Q: What does r²SCAN+rVV10 give for a surface Hf atom (bonded to 6 O, and to F of the adsorbate; 1.3 Å below the adsorbate-free surface's top heavy atom; one of 2 alike) beside intact adsorbed BF3 on bare monoclinic-phase HfO2 (-111) substrate (coverage 0.76 per nm²)?
A: The shortest Hf-O bond distance is 2.08 Å, the distance from Hf to its farthest bonded O neighbor is 2.18 Å and the d(Hf–F_ads) is 2.23 Å.